Computed values

| compound | symmetry | system | method | remark | result |
|---|---|---|---|---|---|
| Heusler VCo2Al | - | neutral Co monovacancy, 32-atom cell | r2SCAN+rVV10 | doubtful: the average over energy may be far from the value at the Fermi level itself, and can even change the other way | spin polarization P close to the Fermi level 73.43 % |
| PdNiGeSi | P21 | Pt substituting for Ni, 1 in 8 | r²SCAN | - | a 4.611 Å; unit cell dimension b 4.413 Å; c-axis length 5.689 Å; ⟨d_NN⟩ (dopant site, 10-fold coordination) 2.625 Å; atomic volume change ΔΩ/Ω_0 1.764 % |
| LiBiCl4 | C2/m | two-dimensional crystal, 2 layers | HSE06@PBE | - | calculated direct gap E_g,dir 4.055 eV |
| YCu | Pm-3m | - | PET-OMat-S (machine-learned potential) | - | cell volume per atom 21 Å³ per atom |
| BaPbTi2O6 | Pmm2 | N-for-O substitution (site 4 of 4), 16.7% N | HSE | doubtful | calculated largest E_g near the Fermi energy 0.308 eV |
| ScIn2Ga3Al6P12 | P1 | - | GFN1-xTB (tight binding) | - | cell volume per atom 22 Å³ per atom |
| Ta4WC5 | Immm | - | PET-OMat-S (machine-learned potential) | without LO-TO splitting | highest optical phonon frequency at Γ 638 cm-1 |
| zinc-blende hafnium carbide | - | - | GW (G₀W₀@PBE) | - | calculated band-gap energy 0.6 eV |